r²SCAN run on Rh2YZn4 (P42/mnm), (100) slab, 11.0-Å-thick slab finished: surface energy = 1.64 J/m2
GGA-PBEsol run on RbGdO2 (R-3m), N substituting for O, 1 in 14 (remark: doubtful) finished: lattice constant a = 3.526 Å, lattice constant c = 19.36 Å, mean distance from the doped site to its 3 nearest neighbours = 2.376 Å, change in volume per atom = 0.479 %
GGA-PBEsol run on Lu2O5Ti (C2/c), neutral vacant Ti site, calculated in a cell of 32 atoms finished: net spin moment of the cell = 4 μB, largest spin moment on one atom = 0.564 μB
r²SCAN run on Nb2Ti (I4/mmm), (110) slab, 11.5-Å-thick slab finished: work function = 4.58 eV
GGA-PBEsol run on nickel diselenide (I41/amd), (001) slab, 9.7-Å-thick slab finished: surface energy = 0.48 J/m2
GGA-PBEsol run on Cd5SeTe4 (I-4m2) finished: electron effective mass = 0.05 m_e
MACE-MPA-0 (machine-learned potential) run on CoMnNi6 (C2/m), neutral Co on the Mn site, 32-atom supercell, referenced to the pure elements finished: formation energy = 0.27 eV
vdW-DF2 run on Ta3N5 (Cmcm), Ru substituting for Ta (site 2 of 2), 1 in 18 (remark: doubtful) finished: calculated widest gap near the Fermi level = 0.320 eV
r2SCAN+SOC run on PtPdZn4 (C2/m), (100) surface, 12.2 Å film finished: work function = 3.93 eV
vdW-DF-cx run on CdSiP2 (I-42d) finished: calculated widest gap near the Fermi level = 1.304 eV, calculated gap between filled and empty levels = 1.304 eV [lab value: band gap 2.2 eV (chalcopyrite, 298 K)]
DD-RSH-CAM run on fergusonite yttrium orthoniobate (C2/c), substitutional S impurity at the O site (3-fold site), 1 out of 16 finished: calculated widest gap near the Fermi level = 4.866 eV, calculated gap between filled and empty levels = 4.866 eV [lab value: undoped YNbO4 (C2/c): optical gap 4.1 eV (absorbance spectrum)]
r²SCAN run on MgPb2S3 (P-3m1), (10-10) surface, 13.8 Å film finished: calculated smallest direct gap = 1.486 eV
SCAN+rVV10 run on Cl4Cu2KTl (I222), (010) slab, 18.4-Å-thick slab finished: electron affinity = 3.13 eV
optB88-vdW run on LaSi3Ta (P63/mmc), (11-20) slab, 9.3-Å-thick slab (remark: doubtful: it includes the strain energy of another functional's geometry) finished: surface energy = 1.75 J/m2
HSE run on Al4Cu2Ir2Ru (I-4m2), (100) slab, 6.1-Å-thick slab finished: work function = 4.44 eV
GGA-PBEsol run on HfMoO4 (Cmmm), (100) surface, 6.7 Å film finished: density of states within about 0.2 eV of the Fermi level = 0.347 states/eV per atom, largest spin moment on one atom = 0.000 μB